{"compound": "HgZnSe2", "space_group": "P3m1", "system": "+0.5% (0001) biaxial strain", "method": "GGA-PBEsol", "volume [A^3/atom]": 25.8}